First-principles data

Task: estimate the r2SCAN+D3(BJ) result for Sn2SSe3 (space group P-1, no. 2) (remark: doubtful).
Answer: CBM effective mass 0.35 m_0

Task: estimate the DFT (PBEsol) result for the (101) surface of BaCaSb (space group P4/nmm) (12.9 Å film).
Answer: E_vac − EF 3.36 eV

Q: What does MACE-MPA-0 (machine-learned potential) give for Ti3Zr2C2N3 (space group C2/m, no. 12)?
A: The GH is 154.4 GPa, the VRH-averaged elastic modulus E is 382.6 GPa, the VRH Poisson's ratio is 0.239, the longitudinal sound speed in the polycrystalline material is 8.705 km/s, the S-wave velocity of the polycrystalline material is 5.101 km/s and the elastic Debye temperature θD is 757.8 K.

Task: estimate the DFT (PBEsol) result for the Co_Al defect in chalcopyrite AgAlTe2 (1 in every 8 substituted).
Answer: net spin magnetisation per cell 2 μ_B and maximum site-projected spin moment 1.601 μ_B